GFN1-xTB (tight binding) run on 2H-WSSe (P63mc) finished: ΔE relative to the P-6m2 ordered structure (0% unlike pairs) = 3.746 meV/atom